Calculated properties

| Formula | Case | Theory | Remark | Result |
|---|---|---|---|---|
| H atom transfer from adsorbed CHOH to the Si-terminated CoSi₂(111) surface, leaving HCO* | - | optB88-vdW//rev-vdW-DF2 | the same calculation in rev-vdW-DF2 missed its lab check | activation energy from the adsorbed reactant 0.65 eV |
| Si₀.₅Ge₀.₅(100)-(2×1) surface, each dimer atom capped by one H | etch step (*Ge)2SiF2 + HF(g) → (*Ge)SiF3 + *GeH (HF breaking the Si-Ge back bond; once the site has reacted with 1 HF), at a site where one Si atom starts bonded to F at 1.60, F at 1.60, Ge at 2.37, Ge at 2.37 Å, 1.22 nm² cell | r2SCAN+rVV10 | one random arrangement of the alloy | Si-F separation at the saddle point (bond formed in the reaction) 1.82 angstrom; Ge-H separation at the saddle point (bond formed in the reaction) 1.85 angstrom; r(F-H) at the TS, bond broken 1.14 angstrom; r(Si-Ge) at the TS, bond broken 2.79 angstrom; lower bound on the magnitude of the transition-state imaginary frequency 740 cm^-1 |
| reaction [Al(C₆H₄O₂)(H₂O)₄]⁺(aq) ⇌ [Al(C₆H₄O₂)(OH)(H₂O)₃](aq) + H⁺(aq) | ligand, in any protonation state: catecholate | ωB97M-V/C-PCM//B3LYP-D4 with no outer waters and a literature proton hydration energy | the same calculation in ωB97M-V/SMD missed its lab check | acidity constant pK_a at 25 °C -1.3 |
| a free-standing (101) film of 6 cation layers cut from polar orthorhombic (Pca21) Hf0.5Zr0.5O2 | polar axis c, Hf and Zr in alternate planes, bare | r2SCAN+rVV10 | not checked against measurements; the k-mesh can miss a band edge | IE (positive polar face) 5.97 eV; ionization energy of the negative polar surface 6.88 eV; EA of the positively polarized surface 2.27 eV; EA (negative polar face) 3.18 eV; calculated energy band gap (counting any surface states) 3.70 eV |
| gaseous [GaCl2(NEt2)]2 | - | PBE0-D3(BJ) | - | dipole moment μ 0.05 D; HOMO level -8.15 eV; calculated frontier orbital energy gap 7.42 eV; zero-point vibrational energy (ZPVE) 757.2 kJ mol⁻¹; molar entropy under standard conditions of pressure, 298 K 657 J/(mol K); harmonic frequency of the strongest IR band 426 cm^-1 |
| substitutional F on the O site in amorphous In-Ga-O (In:Ga = 1:5) | at an O site originally bonded to Ga at 1.84 Å, Ga at 1.87 Å, In at 2.09 Å | HISS | a learned potential made the glass; not checked against measurements; one site in one model; includes a lasting rearrangement of the glass | (+/−) CTL below the CBM 0.01 eV |
| monoclinic hafnium dioxide | calcium incorporated on the hafnium sublattice, net spin 1 μB at charge -1 and 0 μB at charge -2 | r²SCAN | one charge is never the lowest (negative U); such energies were too low in their lab check | vertical optical emission energy, conduction band to defect, charge -1 before capture 3.92 eV |
| isolated Xe⁰–Pt⁰ atom pair | lowest electronic state found, head-on collision, by centre-of-mass energy | scalar-relativistic MP2 | not checked against measurements | turning-point distance for a collision energy of 300 eV 1.032 angstrom; turning-point distance for a collision energy of 1000 eV 0.774 angstrom; turning-point distance for a collision energy of 3000 eV 0.569 angstrom |
| (2×2)-O_hcp/Ru(0001) at θ_O = 0.25 | F atom (bonded to 2 Ru of the surface) of reacted CF2 (split into CF (on Ru) and F (on Ru)), coverage 0.99 per nm² | PBEsol ΔSCF on r2SCAN+rVV10 geometries | not checked against measurements; other products may be lower | F 1s XPS chemical shift referenced to F bonded to C in the free CF₂ molecule after addition of the adsorbate-free surface's work function -7.25 eV |
| diffusion of the interstitial H along the Σ3 (112)[1-10] symmetric tilt grain boundary in CsCl-type NiAl | - | RPBE | not checked against measurements | migration barrier along [1-10] 0.69 eV; migration barrier along [11-1] 0.71 eV; lowest-direction migration energy relative to bulk 0.20 eV; migration barrier in the easiest direction minus the bulk's, plus the segregation energy -0.13 eV |
| gas-phase dissociative electron attachment e⁻ + AuMe2 → AuMe⁻ + CH3 | - | CCSD(T)//ωB97X-D3(BJ) | not checked against measurements | reaction threshold energy from thermochemistry at 0 K 0.38 eV |
| Ga₂O₃ (amorphous) | O atom (bonded to 3 Ga; 2.72 Å from the defect) at an O vacancy holding one H (charge +1; as H on metal; the missing O was bonded to 3 Ga; nearest metals Ga at 1.7 Å, Ga at 1.9 Å, Ga at 2.1 Å, Ga at 3.3 Å and Ga at 3.4 Å) | r²SCAN | not checked against measurements; a learned potential made the glass; without the cell's charged background, about 0.2 eV higher per unit of positive charge; with the core hole its sign may differ | initial-state O 1s core-level shift (CLS) from the mean O binding energy in the defect-free film 0.10 eV; initial-state oxygen 1s core-electron binding energy minus that of the same atom without the defect -0.16 eV |